Simulation summary

Re3S2SeTe3 in Cm, at 6 GPa by vdW-DF2 => atomic volume 22.1 Å³ per atom
Ti2C in P4_2/mnm, constrained to the Zr2C lattice by MVS => density of states within about 0.2 eV of the Fermi energy 0.792 states/eV per atom